Simulation summary

When copper impurity atoms dissolved in niobium trialuminide [I4/mmm] (chemical potentials bounded by the elemental phases or spontaneous vacancy formation, competing compounds not considered) is calculated with PBEsol on r2SCAN geometries (remark: the same calculation in r2SCAN missed its lab check), the equilibrium activation energy of diffusion by Al vacancies, from its most stable site (Nb-rich) is 3.39 eV and the equilibrium activation energy of diffusion by Al vacancies, from its most stable site (Al-rich) is 3.97 eV. When N trapped at a vacancy in Os [P63/mmc] (vacancies in equilibrium, under 1 bar each of NH3 and H2, if no compound forms) is calculated with PBEsol on rescaled r2SCAN geometries (remark: not checked against measurements), the log10 of the solubility in N atoms per host atom (100 °C) is -69.0, the log10 of the solubility in N atoms per host atom (400 °C) is -37.5 and the log10 of the solubility in N atoms per host atom (800 °C) is -22.8. When a C atom (in C2H6Al; bonded to 3 H and Al; one of 2 alike) of the adsorbed product of the step AlHMe2 → AlMe2* + H* on bare Al(111) (coverage 0.91 per nm²) is calculated with r2SCAN+rVV10 (remark: the product may have lower forms), the shortest bond length C-H is 1.09 Å, the longest bond length C-H is 1.10 Å, the bond length C-Al is 1.97 Å and the height above the adsorbate-free surface's top heavy atom is 3.5 Å. We ran PBE0-D3(BJ)/SMD//B3LYP-D4 with no outer waters on Fe(C2H3O2)(H2O)5+ + C2H3O2- = Fe(C2H3O2)2(H2O)4 + H2O (aqueous) (ligand, in any protonation state: acetate) (remark: the same calculation in ωB97M-V/SMD missed its lab check; the method's mean absolute error on like measurements is 10.0 log units) and found that its log10 of the binding constant at 25 °C is 5.7. We ran RPBE on r2SCAN geometries on a primary Mo recoil in molybdenum(IV) sulfide (2H polytype, bonded to 6 S, 150-atom cell at 0 K, r2SCAN+rVV10 lattice, recoil about 3° off [10-10] and 65° from a bonded neighbour, impact parameter 1.4 Å to the Mo atom 2.8 Å ahead, single trajectory at 51.4 eV recoil energy) (remark: not checked against measurements; run without spin, though a magnetic state lies lower) and found that its energy stored in the relaxed damage is 8.94 eV. We ran DFT-PBEsol on a single Pt adatom on Rh(111) (unreacted with the surface) (remark: the same calculation in r2SCAN+rVV10 missed its lab check; the program warned about an electronic state) and found that its binding energy against the free atom (positive if bound) is 5.23 eV. We ran transition-state theory with Eckart tunneling on PBE0-D3(BJ)//ωB97X-D3(BJ) on the reaction of ZnCl2 with Si2Cl6 to form Zn(SiCl3)Cl and SiCl4 in the gas phase (remark: not checked against measurements) and found that its log10 of the rate constant in cm³ molecule⁻¹ s⁻¹ (100 °C, high-pressure limit) is -34.2, its log10 of the rate constant in cm³ molecule⁻¹ s⁻¹ (200 °C, high-pressure limit) is -29.9, its log10 of the rate constant in cm³ molecule⁻¹ s⁻¹ (300 °C, high-pressure limit) is -27.1 and its log10 of the rate constant in cm³ molecule⁻¹ s⁻¹ (400 °C, high-pressure limit) is -25.1. When the band of the bend of OH bonded to Hf and Si (the higher in wavenumber of 2 such; one mode per cell) at the reacting site before the step (O)2HfCl2* + H2O → (O)2HfCl(OH)* + HCl (earlier: HfCl4 binds at O-H and loses Cl as HCl, then the grafted group loses Cl as HCl to another O-H) on a-SiO2 surface at a coverage of 4.1 OH/nm² (1.5 nm² supercell) is calculated with r2SCAN+rVV10 (remark: not checked against measurements; one small patch, and a learned potential made the glass), the infrared intensity (per cell, field normal to the surface) is 54 km/mol. When Sn_B-doped cubic BN (F-43m) at 1.56% B-site occupancy (1.3×10^21 cm^-3) (neutral dopants on a regular lattice, r2SCAN cell of the dopant-free crystal, SOC off) is calculated with TASK on r2SCAN geometries (remark: the same calculation in HSE06 missed its lab check), the calculated change in the band gap (undoped host with as many electrons in jellium) is -0.031 eV, the optical effective mass (undoped host with as many electrons in jellium) is 0.396 m_e and the unscreened plasma energy (undoped host with as many electrons in jellium) is 2.15 eV. When polar orthorhombic (Pca21) ZrO2 with La on 6.25% of the cation sites and compensating vacancies on 1.56% of the O sites ((001) film at +1% biaxial strain, one quasi-random Zr30La2O63 cell, lowest unconstrained path found for polarization reversal in 32 formula units) is calculated with DFT-PBEsol (remark: not checked against measurements), the switching barrier is 16.6 meV per formula unit. When an O atom (bonded to 1 Ga and 3 Zn; 3.08 Å from the defect) at an O vacancy holding one H (charge +1; as H on metal; the missing O was bonded to 4 Zn; nearest metals Zn at 1.7 Å, Zn at 2.0 Å, Zn at 2.2 Å, Zn at 2.7 Å and Zn at 3.2 Å) in a-Ga-Zn-O (cation ratio Ga:Zn = 1:2) is calculated with HSE06 on r2SCAN geometries (remark: such values missed their lab check; a learned potential made the glass), the quadrupole coupling C_Q of ¹⁷O is 1.93 MHz. When an O vacancy with added NH near the interface of Al2O3 on cation-terminated In0.5Ga0.5As(001) (0.1 Å into the In0.5Ga0.5As from interface 1, its upper cation-terminated (001) face against Al2O3) is calculated with DFT (r2SCAN) (remark: one site in one model; this method missed its lab check), the N-H bond length (charge state 0) is 1.022 Å, the harmonic N-H stretch wavenumber (charge state 0) is 3383 cm-1, the anharmonic N-H stretch wavenumber (charge state 0) is 3220 cm-1, the harmonic N-D stretch wavenumber (charge state 0) is 2472 cm-1 and the anharmonic N-D stretch wavenumber (charge state 0) is 2385 cm-1. We ran HISS on a vacancy of Ti in anatase TiO2 [I41/amd] (net spin 1 μB at charge -3 and 0 μB at charge -4) (remark: one charge is never the lowest (negative U); the host also self-traps holes; from an extrapolated curve; such barriers missed their lab check, and real ones can be far lower) and found that its classical capture barrier from the configuration-coordinate curves (hole capture at charge -4) is 0.00 eV. When nitrogen-site gallium (GaN) in hafnium(III) nitride [Fm-3m] (chemical potentials bounded by the elemental phases or spontaneous vacancy formation, competing compounds not considered) is calculated with DFT (r2SCAN) (remark: not checked against measurements), the solution energy (Hf-rich, Ga from bulk Ga) is 3.49 eV and the solution energy (N-rich, Ga from bulk Ga) is 4.38 eV. When a Ga atom (bonded to 5 O; 2.62 Å from the defect) at interstitial H (charge +1; as a hydroxyl; nearest metals Ga at 2.4 Å, Ga at 2.4 Å, Ga at 2.6 Å, Ga at 2.7 Å and Ga at 3.4 Å) in Ga2O3 in the amorphous state is calculated with LAK on r2SCAN geometries (remark: such values missed their lab check; a learned potential made the glass), the quadrupole coupling C_Q of ⁷¹Ga is -23.5 MHz. We ran DD-r2SCAN + one-dimensional multiphonon theory with HSE06 coupling on Bi on Ge's site next to P on Ge's site in diamond-cubic Ge [Fd-3m] (net spin 0 μB at charge +2 and 1 μB at charge +1) (remark: one charge is never the lowest (negative U); the pair isn't bound at some charges; from an extrapolated curve; other routes probably dominate; such values missed their lab check badly, and real capture can be far faster) and found that its direct multiphonon capture cross-section at 300 K (electron capture at charge +2) is 9.8e-16 cm².